Computed values

H-terminated Si(100)-(2×1) with one H per dimer atom, reaction Si-H* + Hf(NEt2)4 → Si-Hf(NEt2)3* + HNEt2 (ligand exchange on a hydrogen-ended surface), lateral cell area of 1.18 nm² / r2SCAN+rVV10 / Hf-Si bond length of the newly formed bond in the product 2.78 Å